We ran DFT (PBEsol) on Zn(Al) in Ba3AlO5 [I4/mcm] (site fraction 1/8) and found that its energy of substitution is 5.84 eV.
We ran DFT (r2SCAN) on Pb substituting for Cr in Cr3Ge [Pm-3n] (1 in 24) (remark: doubtful: it includes the strain energy of another functional's geometry) and found that its energy of substitution is 5.19 eV.
We ran DFT-LDA on Ta(In) in wurtzite InN [P63mc] (site fraction 1/18) (remark: doubtful: it includes the strain energy of another functional's geometry) and found that its energy of substitution is -1.65 eV.
When a substitutional vanadium impurity at the Nb site in NbW3Mo2C3 [P3m1] (site fraction 1/4) is calculated with hybrid DFT (HSE06), the energy of substitution is 0.13 eV.